Simulation summary

ordered ZnTe₀.₅S₀.₅ in Cm by r²SCAN → Bader volume averaged over Zn sites 15.0 Å³, Bader volume averaged over Te sites 37.5 Å³, Bader volume averaged over S sites 27.5 Å³
Y₃RhIr₂InSn₂ in Amm2 by r²SCAN → Bader volume averaged over Y sites 14.9 Å³, Bader volume averaged over Rh sites 21.9 Å³, Bader volume averaged over Ir sites 28.3 Å³, Bader volume averaged over In sites 21.5 Å³, Bader volume averaged over Sn sites 22.4 Å³
Ni3Rh3Se8 in R-3m by r²SCAN → Bader volume averaged over Ni sites 13.1 Å³, Bader volume averaged over Rh sites 15.0 Å³, Bader volume averaged over Se sites 21.7 Å³
W₂CrFe₃ in R3̄m by r²SCAN → Bader volume averaged over W sites 16.1 Å³, Bader volume averaged over Cr sites 10.2 Å³, Bader volume averaged over Fe sites 11.1 Å³
Sc₂Rh₂O₇ in Fd3̄m by r²SCAN → Bader volume averaged over Sc sites 8.6 Å³, Bader volume averaged over Rh sites 10.9 Å³, Bader volume averaged over O sites 11.2 Å³
Ba₃Y₂MoO₉ in C2/c by r²SCAN → Bader volume averaged over Ba sites 23.3 Å³, Bader volume averaged over Y sites 12.1 Å³, Bader volume averaged over Mo sites 8.4 Å³, Bader volume averaged over O sites 14.3 Å³
ordered Ba₀.₅Sr₀.₅La₂O₄ in Pmc2₁ by r²SCAN → Bader volume averaged over Ba sites 23.5 Å³, Bader volume averaged over Sr sites 17.7 Å³, Bader volume averaged over La sites 18.8 Å³, Bader volume averaged over O sites 15.7 Å³
C₈H₁₇N₅O₂ in P1̄ by r²SCAN+rVV10 → Bader volume averaged over C sites 7.1 Å³, Bader volume averaged over H sites 5.1 Å³, Bader volume averaged over O sites 15.9 Å³, Bader volume averaged over N sites 15.9 Å³
CoUO₄ in Imma by r²SCAN+U → Bader volume averaged over Co sites 9.5 Å³, Bader volume averaged over U sites 14.1 Å³, Bader volume averaged over O sites 12.6 Å³
PrMgSi₂ in I4₁/amd by r²SCAN → Bader volume averaged over Pr sites 21.8 Å³, Bader volume averaged over Mg sites 8.2 Å³, Bader volume averaged over Si sites 27.2 Å³
Au₇Sn in C2/m by r²SCAN → Bader volume averaged over Au sites 18.4 Å³, Bader volume averaged over Sn sites 16.8 Å³
KNaCaSn in F4̄3m by r²SCAN → Bader volume averaged over K sites 22.7 Å³, Bader volume averaged over Na sites 11.2 Å³, Bader volume averaged over Ca sites 18.5 Å³, Bader volume averaged over Sn sites 70.0 Å³